Simulation summary

Q: What does r2SCAN+rVV10 give for a (0001) slab of ordered W₀.₇₅Mo₀.₂₅S₂ (P-6m2) (S-terminated, with W, S, S, W, S, S and Mo beneath and, on the other side, S-terminated, with W, S, S and Mo beneath)?
A: The average surface formation energy is 0.20 J/m^2, the energy per unit area to cleave the crystal is 24.7 meV/Å² and the average of the principal surface stresses (mean of both faces, tension positive) is 0.0 N/m.

Q: What does r2SCAN with HSE06 band edges give for Sb on Ge's site in Cu2GeS3 (Imm2) (in the growth that favours it most)?
A: The formation energy at the VBM for charge state -1 is 1.76 eV.

Task: estimate the HSE06 hybrid DFT result for a native In interstitial in indium monoantimonide-I.
Answer: donor level (0/+1) above E_v 0.36 eV and donor level (0/+1) below E_c 0.00 eV

Task: estimate the DD-RSH-CAM result for Mg on Al's site in AlVO4 (C2/m).
Answer: donor level (0/+1) above E_v 1.35 eV, donor level (0/+1) below E_c 3.72 eV, acceptor level (−1/0) above E_v 1.68 eV and acceptor level (−1/0) below E_c 3.39 eV

Task: estimate the r2SCAN with HSE06 band edges result for Cl on O's site in Cu2MgO4 (I41/a) (in equilibrium with the phases into which the crystal would decompose).
Answer: formation energy at the VBM for charge state +1 1.79 eV and formation energy at the VBM for charge state 0 3.79 eV

Task: estimate the r2SCAN meta-GGA result for the (101) surface of MgHg2 (I4/mmm) (ending in Hg over Mg).
Answer: work function φ 4.18 eV

Q: What does r2SCAN meta-GGA give for a neutral Cu monovacancy in Ba₂CuO₂Cl (R-3m) (under copper-rich conditions)?
A: The defect formation energy (no ionic relaxation) is 2.68 eV and the Δμ_tot is 1 Bohr magnetons.

Q: What does r2SCAN meta-GGA give for a (101) slab of AgMg₂InS₄ (I-42m) (terminated by half a plane of Ag, with S beneath, from the bulk band edges)?
A: The CBM depth below vacuum is 4.04 eV.